Simulation summary

PBE0 run on Sr3Mg8Cr(PO4)8 in P-1 (remark: the magnetic order is undecided) finished: magnetic moment = 0.1 μB/atom
r²SCAN run on Li2NiO2 in Immm finished: magnetic moment = 0.0 μB/atom
r²SCAN run on In17WMo3O36 in P1 finished: magnetic moment = 0.0 μB/atom
r2SCAN+rVV10 run on VCoB3 in Cmcm finished: magnetic moment = 0.0 μB/atom
r2SCANh run on Al15Si8BiSe8 in C2 finished: magnetic moment = 0.0 μB/atom
r2SCANh run on Li2MnN2 in Ibam finished: magnetic moment = 0.0 μB/atom
r²SCAN run on LiEuAg2P2 in P-3m1 finished: magnetic moment = 0.0 μB/atom
r²SCAN run on ThPt2Ge2 in P4/nmm finished: magnetic moment = 0.0 μB/atom
r2SCANh run on YBi7Cd16Sb8O48 in R3 finished: magnetic moment = 0.0 μB/atom
r²SCAN run on Li3BS3 in Pnma finished: magnetic moment = 0.0 μB/atom
r²SCAN run on HfPtZn2 in Fm-3m finished: magnetic moment = 0.0 μB/atom
r2SCANh run on LiCu7Ge8O8N8 in Cm finished: magnetic moment = 0.0 μB/atom